DFT results

PbSn₅As₆ [Cm] was studied in PET-MAD-S 1.6+D3(BJ) (machine-learned potential), where its ΔH_f equals 0.0 eV/atom.
Within GGA-PBEsol, Al2GaSb3 [R3] is found to have a ΔH_f of -0.1 eV/atom.
Al₂Mg₆La [P4/mmm] was studied in AM05, where its ΔH_f equals -0.1 eV/atom.
PtNi3O6 [R3] was studied in HSE, where its ΔH_f equals -1.0 eV/atom.
Within BEEF-vdW, Sr₂AgLi₂NaS₄ [Cm] is found to have a ΔH_f of -1.5 eV/atom.
Within PET-OMat-S (machine-learned potential), SnPd₂La₂ [Immm] is found to have a ΔH_f of -0.9 eV/atom.
Within HSE, SnInCu₃Se₂ [R3̄m] is found to have a ΔH_f of -0.1 eV/atom.
InAl₂RhMg₂ [C2/m] was studied in PET-MAD-S 1.6 (machine-learned potential), where its ΔH_f equals -0.4 eV/atom.
Within optB88-vdW, Ca₂BrCl₇ [P1] is found to have a ΔH_f of -1.7 eV/atom.
Within DFT-LDA, Li4Si2SeS5 [P1] (remark: doubtful: it includes the strain energy of another functional's geometry) is found to have a ΔH_f of -1.1 eV/atom.
Cd5HgSSe5 [R3] was studied in DFT-LDA (remark: doubtful: it includes the strain energy of another functional's geometry), where its ΔH_f equals -0.5 eV/atom.
VHfCS [P6̄m2] was studied in HSE (remark: doubtful: it includes the strain energy of another functional's geometry), where its ΔH_f equals -1.1 eV/atom.